{"compound": "OsOBr", "space_group": "Pmmn", "method": "r2SCAN+D3", "V/N [Å³ per atom]": 17.9}
{"compound": "lithium thallium iron chloride (LiTl2FeCl6)", "space_group": "P4/mbm", "method": "r2SCAN+U+rVV10", "V/N [Å³ per atom]": 23.4}
{"compound": "NaV2Br2Cl4", "space_group": "Pnn2", "method": "r2SCAN meta-GGA", "V/N [Å³ per atom]": 23.3}
{"compound": "La3Ti2N5I2", "space_group": "I4/mmm", "method": "r2SCANh", "V/N [Å³ per atom]": 19.7}